Simulation summary

At the r²SCAN level, the point defect V(Sc) (q = 0) (6-fold site) in MgSc4C2S (P-6m2, #187) (simulation box of 32 atoms) shows a mean outward relaxation of the nearest neighbours around the defect of 0.096 Å and a displacement d_max of the most displaced host atom of 0.185 Å.
According to PET-OMAD-S (machine-learned potential), HfAgZn (I4mm) has a ΔEf of -0.12 eV atom⁻¹.
At the r2SCAN+D3(BJ) level, the point defect Te(I) in rhombohedral SbI3 (1 in every 24 substituted) shows a net spin magnetic moment per cell of 0.998 Bohr magnetons and a maximum local spin moment of 0.426 Bohr magnetons.
According to r2SCAN+D3(BJ), a (001) slab of V3Mo (Cmcm, #63) (thickness t = 8.6 Å) has a surface energy of 3.25 J m-2.
According to r2SCAN+rVV10+SOC, the point defect Ge(In) (site 2 of 3) in MgLa2Zn3In4 (C222, #21) (1 in every 12 substituted) has a ΔE_sub of 0.29 eV.
According to GGA-PBEsol, the point defect Bi(Pb) in Sr2PbSnO6 (P2_1/c, #14) (1 in every 4 substituted) has a ΔE_sub of -0.19 eV.
At the HSE06 level, the point defect Co(Ni) (4-fold site) in Sr2IrNi3Sn4 (P-4m2, #115) (1 in every 12 substituted) shows a ΔE_sub of 0.83 eV.
According to HSE06, a thin (001)-oriented layer of ZrTa8Nb2 (~7 Å thick, indexed on the ordered crystal's axes, outermost Ta replaced by V) has a calculated Eg of 0.00 eV.
At the GGA-PBEsol level, Ag12SnGeS2O16 (I-4m2, #119) shows a reflectance at 589 nm of 24.61 %, an optical constant n at 589 nm of 2.773, an optical extinction coefficient at a wavelength of 589 nm of 0.690, an optical constant n at 193 nm of 1.913 and an optical extinction coefficient at a wavelength of 193 nm of 0.889.
At the PET-MAD-S 1.6+D3(BJ) (machine-learned potential) level, a (100) slab of NaLi2AgI4 (I-42m, #121) (thickness t = 6.6 Å) shows a surface energy of 0.39 J m-2.
At the rVV10 level, a two-dimensional (2D) nanosheet of GeSiS3 (P2_1/c, #14) (1-layer slab) shows a VBM depth below vacuum of 5.97 eV.
At the GGA-PBEsol level, Cd2Zn3S2Se3 (Imm2) shows a lowest ω_opt(Γ) (< 0 if imaginary) of 34.27 cm⁻¹.
According to HSE06, a (100) slab of TaCo3 (I4/mmm, #139) (thickness t = 5.4 Å) has a calculated Eg of 0.00 eV.
According to PET-OMat-S (machine-learned potential), LaScCu4 (P6/mmm) has a C44 of 10.57 GPa, a ν (Hill average) of 0.397, a speed of sound (longitudinal, polycrystalline) of 3.872 km s⁻¹, an aggregate shear-wave velocity VS of 1.601 km s⁻¹ and a Debye temperature from elastic constants of 204.9 K.
At the PET-OMAD-S (machine-learned potential) level, Sc substituting for Lu in LuIr3B2 (P6/mmm) (1 in 6) shows a ΔE_sub of 0.02 eV.
At the HSE06 level, the (010) surface of In3Ga2As3Sb2 (Imm2) (8.7 Å film) shows a VBM depth below vacuum of 4.80 eV.
At the N12 level, a (100) slab of CaNi2O5 (Pmmn, #59) (thickness t = 8.9 Å) (remark: doubtful: it includes the strain energy of another functional's geometry) shows a surface energy of 0.54 J m-2.
According to r²SCAN, Te substituting for S (3-fold site) in Cs2PbZn2S4 (C2/m) (1 in 12) has a ΔE_sub of 0.72 eV.
At the HSE06 level, K3Ag3Sb2 (R-3m, #166) shows a unit-cell parameter a of 6.238 Å and a lattice parameter c of 22.86 Å.
At the vdW-DF2 level, the point defect As(Se) in AgIn5S4Se4 (P-42m, #111) (1 in every 8 substituted) (remark: doubtful: it includes the strain energy of another functional's geometry) shows a ΔE_sub of 1.17 eV.
At the HSE06 level, a thin (110)-oriented layer of Sc2Au3Ag (approximately 12 Å thick, with Zn on the outermost Ag sites) shows a calculated Eg of 0.00 eV.
According to r²SCAN, the point defect V(Mg) (q = 0) in MgAg2AsS4 (I-4, #82) (simulation box of 32 atoms) has a near-Fermi-level density of states (DOS, window half-width ≈ 0.4 eV) of 0.281 states/eV per atom.
According to GGA-PBEsol, CrPd2Au6 (C2/m) (remark: not the ground state) has a bulk modulus B0 of 175 GPa.
At the HSE06 level, a thin (0001)-oriented layer of MgGa2 (with a thickness of about 10 Å) (remark: doubtful) shows a near-Fermi-level density of states (DOS, window half-width ≈ 0.2 eV) of 0.364 states/eV per atom.